{"compound": "Y_Hf point defect in a-HfO₂ sandwiched by Ru(0001) contacts", "system": "N = 10.5×10¹³ cm⁻², 2.7 Å from the electrode's outermost plane at interface 1, site with 5 O and 3 Ru bonds", "method": "HSE06", "remark": "one site in one model; run without spin; a hybrid's energy for a metal is a doubtful reference; not checked against measurements", "formation energy at the electrode's Fermi level (against hcp Y and hcp Hf) [eV]": -0.29}
{"compound": "H on O's site in a stack of monoclinic HfO2(010) between TiN(001) electrodes with 7.5 more O per nm²", "system": "2.0 Å from the electrode's outer plane at interface 1, at a site bonded to 1 Hf + 1 Ti, 9.4×10¹³ per cm²", "method": "PBEsol", "remark": "one site in one model; the defect moves or rebonds away from this site; includes a wider rearrangement of the stack; its own relaxation would lower it; not checked against measurements", "formation energy at the metal gate Fermi level, chemical potentials from H₂ and O₂ molecules [eV]": 1.32}
{"compound": "substitutional Ti at the Hf site in an amorphous HfO₂ stack between Ti₃AlC(001) electrodes", "system": "N = 7.2×10¹³ cm⁻², 2.2 Å from the electrode's outermost plane at interface 1, site with 1 Al and 5 O bonds", "method": "LAK", "remark": "one site in one model; includes a wider rearrangement of the stack; far spins add noise; not checked against measurements", "formation energy at the electrode's Fermi level (against hcp Ti and hcp Hf) [eV]": 0.59}
{"compound": "vacant O site in a stack of non-crystalline Ta₂O₅ between TiN(001) contacts with 5.2×10¹⁴ more O atoms per cm²", "system": "interface #1, 8.6 Å from the electrode's outermost atomic layer, in amorphous Ta₂O₅, CN = 3 (Ta), 8.6×10¹³/cm²", "method": "LAK", "remark": "one site in one model; includes a wider rearrangement of the stack; a lone defect's would differ; not checked against measurements", "defect formation energy at the electrode Fermi level, referenced to O₂ molecules [eV]": 4.69, "scavenging reaction energy, this site's O to an inner N site of the electrode with the N pushed interface-ward or into the interface, negative if favorable [eV]": 5.04, "ΔE(O at this site + existing V_N in electrode → O on the N site), negative if downhill [eV]": 0.09, "interface segregation energy of O from this site, nearer interface (negative if favourable) [eV]": 3.11}
{"compound": "an O vacancy in a stack of orthorhombic Hf0.5Zr0.5O2 between TiN(111) electrodes", "system": "4.4 Å from the electrode's outer plane at interface 1, in the orthorhombic Hf0.5Zr0.5O2, at a site bonded to 2 Hf + 1 Zr, 6.3×10¹³ per cm²", "method": "HSE06", "remark": "one site in one model; includes a false magnetism of the electrode; far spins add noise; not checked against measurements", "defect formation energy at the electrode Fermi level, referenced to O₂ molecules [eV]": 5.89, "E_scav(O), this site → interstitial in the electrode interior (negative = exothermic) [eV]": 7.17, "ΔE(O at this site + existing V_N in electrode → O on the N site), negative if downhill [eV]": 1.51, "interface segregation energy of O from this site, nearer interface (negative if favourable) [eV]": 0.42}
{"compound": "an O vacancy in a stack of monoclinic ZrO2(010) between TiN(001) electrodes", "system": "7.2 Å from the electrode's outer plane at interface 1, in the monoclinic ZrO2, at a site bonded to 3 Zr, 9.2×10¹³ per cm²", "method": "r²SCAN", "remark": "one site in one model; includes a wider rearrangement of the stack; not checked against measurements", "defect formation energy at the electrode Fermi level, referenced to O₂ molecules [eV]": 6.05, "ΔE(O at this site + existing V_N in electrode → O on the N site), negative if downhill [eV]": 1.48, "interface segregation energy of O from this site, nearer interface (negative if favourable) [eV]": 0.52}
{"compound": "Al on Hf's site in a stack of amorphous HfO2 between TaN(001) electrodes", "system": "2.4 Å from the electrode's outer plane at interface 1, at a site bonded to 1 N + 6 O, 8.0×10¹³ per cm²", "method": "PBEsol", "remark": "one site in one model; includes another atom's leaving its site; includes a wider rearrangement of the stack; not checked against measurements", "defect formation energy, Fermi level at that of the electrode, fcc Al and hcp Hf references [eV]": 1.11}
{"compound": "N at O's lattice site in an m-HfO₂(010) stack between Pt(111) electrodes", "system": "in monoclinic HfO₂, 9.7 Å from the outermost electrode layer at interface 1, site with 3 Hf nearest neighbours, areal density 9.4×10¹³ cm⁻²", "method": "LAK", "remark": "one site in one model; includes a false magnetism of the electrode; not checked against measurements", "formation energy at the metal gate Fermi level, chemical potentials from N₂ and O₂ molecules [eV]": 4.74}
{"compound": "Al on Zr's site in a stack of orthorhombic Hf0.5Zr0.5O2 between W(001) electrodes with 6.0 more O per nm²", "system": "in orthorhombic Hf₀.₅Zr₀.₅O₂, 8.1 Å from the outermost electrode plane at interface 1, site coordinated by 7 O, areal density 7.5×10¹³ cm⁻²", "method": "r²SCAN", "remark": "one site in one model; not checked against measurements", "defect formation energy, Fermi level at that of the electrode, fcc Al and hcp Zr references [eV]": 2.22}
{"compound": "Al on W's site in a stack of monoclinic HfO2(010) between W(110) electrodes with 5.6 more O per nm²", "system": "electrode plane in contact with the oxide, interface 1, first shell of 1 O + 10 W, defect coverage 9.4×10¹³ cm⁻²", "method": "r²SCAN", "remark": "one site in one model; not checked against measurements", "formation energy at the electrode's Fermi level (against fcc Al and bcc W) [eV]": -0.85}
{"compound": "interstitial O in a stack of monoclinic HfO2(010) between Mo(110) electrodes", "system": "3.4 Å inside the electrode from interface 1, 9.4×10¹³ per cm²", "method": "PBEsol", "remark": "one site in one model; not checked against measurements", "defect formation energy at the electrode Fermi level, referenced to O₂ molecules [eV]": -0.87}
{"compound": "O interstitial in a TaN(001)/amorphous Al₂O₃/TaN(001) stack", "system": "at interface 1, 1.9 Å away from the last atomic plane of the electrode, 8.0×10¹³ cm⁻²", "method": "HSE06", "remark": "one site in one model; not checked against measurements", "defect formation energy at the electrode Fermi level, referenced to O₂ molecules [eV]": -5.05}